Calculated properties

| crystal | space group | case | method | remark | lower limit of the stable charge-state range [e] |
|---|---|---|---|---|---|
| cubic yttrium sesquioxide | Ia3̄, No. 206 | Ge atom occupying an Y lattice site (Ge_Y) | HSE06 | some electrons of Ge_Y(-3) may be the host's own; shallow levels aren't counted | -3 |
| anatase titanium(IV) oxide | I4₁/amd, No. 141 | complex formed by a Mg atom occupying a Ti lattice site and an O-site vacancy (Mg_Ti–V_O) | HSE06 | shallow levels aren't counted | 0 |
| hexagonal gallium mononitride | - | complex formed by a Ca atom occupying a Ga lattice site and a Ca atom occupying a Ga lattice site (Ca_Ga–Ca_Ga) | HSE06 | shallow levels aren't counted | -2 |
| monoclinic zirconium(IV) oxide | - | complex formed by a La atom occupying a Zr lattice site and a Mg atom occupying a Zr lattice site (La_Zr–Mg_Zr) | HSE06 | shallow levels aren't counted | -3 |
| ZnTe | F-43m | N on Te's site next to a vacancy of Te | HSE06 | the host may rearrange around N_Te–v_Te(-1); N_Te–v_Te can rearrange into a lower defect; shallow levels aren't counted | -1 |
| monoclinic HfO2 | P21/c | C on O's site next to a vacancy of O | HSE06 | shallow levels aren't counted | -2 |
| alpha-quartz silicon(IV) oxide | - | complex formed by an As atom occupying a Si lattice site and the H interstitial (As_Si–Hᵢ) | HSE06 | shallow levels aren't counted | -2 |
| rutile tin(IV) oxide | P4₂/mnm, No. 136 | Zn atom occupying a Sn lattice site (Zn_Sn) | HSE06 | shallow levels aren't counted | -2 |